{"formula": "Si(111)–OH at 100% coverage of the Si atop sites", "case": "band of the O-H stretch of OH bonded to Hf and Si (2 modes per cell) at the reacting site after the step O-H* + HfCl4 → O-HfCl3* + HCl, cell area 1.2 nm²", "xc": "r2SCAN+rVV10", "remark": "not checked against measurements; an idealized termination; the product may have lower forms", "IR band intensity per simulation cell (electric field along the surface normal) [km/mol]": 35}
{"formula": "α-cristobalite SiO2(101) with 4.9 single silanols per nm²", "case": "band of the Si-O stretch of OH bonded to Hf and Si (one mode per cell) at the reacting site after the step O-Hf(OMe)3* + H2O → O-Hf(OH)(OMe)2* + MeOH (earlier: Hf(OMe)4 monomer binds at O-H and loses OMe as MeOH), 1.6 nm² cell", "xc": "DFT-PBEsol", "remark": "not checked against measurements; the product may have lower forms; rough, from few k-points", "infrared intensity per cell, sum of the two in-plane polarizations [km/mol]": 150}
{"formula": "amorphous InGaZnO4 with 6.9 OH/nm²", "case": "band of the Ga-O stretch of OH bonded to Ga (the lower in wavenumber of 2 such; one mode per cell) at the reacting site before the step O-ZrCl3* + H2O → O-ZrCl2(OH)* + HCl (earlier: ZrCl4 binds at O-H and loses Cl as HCl), cell area 1.2 nm²", "xc": "DFT-PBEsol", "remark": "not checked against measurements; one small patch, and a learned potential made the glass; other bonds also changed, which the equation doesn't show", "IR band intensity per simulation cell (electric field along the surface normal) [km/mol]": 1.5}
{"formula": "hydroxyl-covered (0001) face of alpha-Al2O3 with 15.3 bridged OH groups/nm²", "case": "band of the rock of CH3 bonded to Si (the 2nd highest in wavenumber of 3 such; 2 modes per cell) at the reacting site before the step O-SiMe3* + AlMe3 → O-AlMe2* + SiMe4 (earlier: SiMe3(NMe2) binds at O-H and loses NMe2 as HNMe2), cell area 1.4 nm²", "xc": "DFT-PBEsol", "remark": "not checked against measurements; rough, from few k-points", "infrared intensity per cell, sum of the two in-plane polarizations [km/mol]": 440}
{"formula": "pristine Mo(110) slab", "case": "band of the symmetric C-H stretch of CH3 bonded to N (one mode per cell) at the reacting site after the step NMe2* → NMe* + CH3* (earlier: NMe2 is adsorbed alone), cell area 1.1 nm²", "xc": "rev-vdW-DF2", "remark": "not checked against measurements; the product may have lower forms", "IR band intensity per simulation cell (electric field along the surface normal) [km/mol]": 22}
{"formula": "β-Si3N4(0001) with 6.0 NH2 and 6.0 NH per nm²", "case": "band of the symmetric N-C stretch of CH3 bonded to N (2 modes per cell) at the reacting site after the step N-H* + HfCp(NMe2)3 → N-Hf(C5H5)(NMe2)2* + HNMe2, 1.5 nm² cell", "xc": "DFT-PBEsol", "remark": "not checked against measurements; the product may have lower forms; rough, from few k-points", "infrared intensity per cell, sum of the two in-plane polarizations [km/mol]": 310}
{"formula": "Ir(111) surface with a (2×2) overlayer of O in fcc hollows at 0.25 ML coverage", "case": "band of the O-H stretch of weakly hydrogen-bonded OH bonded to two Ir (one mode per cell) at the reacting site after the step RuCp2 → C10H9Ru* + H* (RuCp2 dissociates at a C-H bond of a ring), cell area 1.0 nm²", "xc": "r2SCAN+rVV10", "remark": "not checked against measurements; the product may have lower forms", "IR band intensity per simulation cell (electric field along the surface normal) [km/mol]": 12}
{"formula": "pristine Ge(100) in the p(2×2) asymmetric-dimer structure", "case": "band of the Ge-Si stretch of Si bonded to three C and Ge (mixed with the motion of the slab's own bonds; one mode per cell) at the reacting site after the step SiMe3(NMe2) → SiMe3* + NMe2*, cell area 1.3 nm²", "xc": "rev-vdW-DF2", "remark": "not checked against measurements; the product may have lower forms", "IR band intensity per simulation cell (electric field along the surface normal) [km/mol]": 1.5}